At the PET-OMat-S (machine-learned potential) level, TaNb₄Se₂S₂ [C2/m] shows a shear modulus (VRH average) of 63.93 GPa, an E_Hill of 163.6 GPa, a Poisson's ratio (Hill) of 0.280, a longitudinal sound velocity vl (polycrystalline) of 5.165 km s⁻¹, a transverse sound velocity vt of the polycrystalline aggregate of 2.857 km s⁻¹ and an elastic Debye temperature θD of 360.0 K. At the EAM (force field) level, PtPd₂Ag₆ [C2/m] shows a shear modulus (VRH average) of 40.74 GPa, an E_Hill of 111.3 GPa, a Poisson's ratio (Hill) of 0.366, a longitudinal sound velocity vl (polycrystalline) of 3.967 km s⁻¹, a transverse sound velocity vt of the polycrystalline aggregate of 1.824 km s⁻¹ and an elastic Debye temperature θD of 243.3 K.